MgO (Fm-3m), Li on Mg's site next to N on O's site, charge +3, spin 1/2, about Cs symmetry / HSE06 / summed spin population Σρ(Li) 0.03 electrons / summed spin population Σρ(Mg) 0.02 electrons / summed spin population Σρ(N) 0.59 electrons / summed spin population Σρ(O) 0.36 electrons